DFT results

NaNiVO4 in Imma by r2SCAN meta-GGA => calculated VBM–CBM gap 2.52 eV
Cs10Ge4Te3 in P-42m by r²SCAN+rVV10 => cell volume per atom 47.5 Å3/atom
magnesium manganese scandium oxide Mg7Mn8Sc4O21 in C2/m by HSE06 hybrid DFT => magnetization M 0.00 μB/atom
Cu3 S2 Se2 Ta1 in Pmn21 by DD-r²SCANH with spin-orbit coupling => lowest direct band-to-band transition energy minus band gap in DD-r2SCANH 0.09 eV
sodium palladium gallium selenide NaPd2GaSe4 in P4/nmm by HSE06 hybrid DFT => calculated min. direct gap 1.46 eV, D_calc 5.73 g/cm3
VAgAl intermetallic in P4/nmm by r2SCAN meta-GGA => formation enthalpy -0.17 eV/atom
Fe4Pd7Ga intermetallic in Pmmm by r2SCAN meta-GGA => D_calc 10.18 g/cm3, E_hull (compound itself excluded from the hull) 63 meV/atom, atomisation energy per atom 4.38 eV/atom, density of states at the Fermi level 0.61 per eV per atom
ZrNi4In intermetallic in F-43m by r2SCAN meta-GGA (remark: the magnetic order is undecided) => magnetization M 0.03 μB/atom
thulium zirconium sulfide Tm2ZrS5 in Pnma by r²SCAN+rVV10 => compression modulus 97 GPa
As1 Ga36 N35 in Pm by r2SCAN meta-GGA => G 109 GPa, modulus of elasticity 273 GPa
scandium iridium vanadium oxide Sc3IrV4O16 in P2 by r²SCAN+U => magnetization M 0.00 μB/atom
Li2Ca2Pd2H in P-4m2 by r2SCAN meta-GGA => D_calc 4.08 g/cm3, atomisation energy per atom 2.97 eV/atom, density of states at the Fermi level 0.28 per eV per atom